SiMe3(NMe2) adsorbed on bare Ir(111), coverage 0.98 per nm², intact by rev-vdW-DF2 -> min. d(N–Ir), adsorbate N to surface Ir 2.36 Å